Computed values

## LiTlMn₂Br₆ in C2/c, monoclinic
r2SCAN+U+rVV10 results
mean spins with what they induce (Mn): 5 μB

## HgOsCl₆ in C2/c, monoclinic
r2SCAN+rVV10 results
mean spins with what they induce (Os): 2 μB